IrGeSe (space group P-1), Te-for-Se substitution, 1 in every 12 substituted
functional: BEEF-vdW
computed max. energy gap near E_F: 0.778 eV
computed gap between the highest occupied and lowest unoccupied levels: 0.778 eV

rocksalt magnesium selenide, Ni-for-Mg substitution, 1 in every 27 substituted
functional: DFT-PBEsol
computed max. energy gap near E_F: 0.520 eV
computed gap between the highest occupied and lowest unoccupied levels: 0.520 eV
lab value: undoped MgSe (zinc blende, F-43m): band gap = 4.05 eV (300 K)

In3Ga3WO12 (space group R3)
functional: DD-r2SCANH
computed max. energy gap near E_F: 4.671 eV
computed gap between the highest occupied and lowest unoccupied levels: 4.671 eV

alpha-iron(II) sulfate
functional: HISS
computed max. energy gap near E_F: 5.434 eV
computed gap between the highest occupied and lowest unoccupied levels: 5.434 eV
maximum local spin moment: 3.598 Bohr magnetons
lab value: ordered moment = 4.1 μB (orthorhombic, for Fe, 4.2 K)

AlCuSeTe (space group Cc)
functional: DFT-r2SCAN
computed max. energy gap near E_F: 1.516 eV
computed gap between the highest occupied and lowest unoccupied levels: 1.516 eV

AlGa3SiO8 (space group Cm)
functional: DD-RSH-CAM
computed max. energy gap near E_F: 7.007 eV
computed gap between the highest occupied and lowest unoccupied levels: 7.007 eV

AlBN2 (space group P3m1), Si-for-B substitution, 1 in every 9 substituted
functional: rSCAN
computed max. energy gap near E_F: 2.632 eV
computed gap between the highest occupied and lowest unoccupied levels: 1.171 eV

InGaAlN3 (space group P63mc)
functional: DFT-r2SCAN
computed max. energy gap near E_F: 1.330 eV
computed gap between the highest occupied and lowest unoccupied levels: 1.330 eV